Calculated properties

| compound | theory | h_Sb above the clean-surface top atomic plane [Å] | off-center displacement of Sb [Å] | shortest d(Sb–Al) [Å] | shortest d(Sb–Ru) [Å] | net Bader charge of Sb [e] | largest shift in a host atom's position [Å] |
|---|---|---|---|---|---|---|---|
| Sb in place of one Ru atom in the top plane of the Al/Ru-terminated RuAl(110) surface | rev-vdW-DF2 | 0.60 | 0.62 | 2.81 | 2.91 | -0.56 | 0.21 |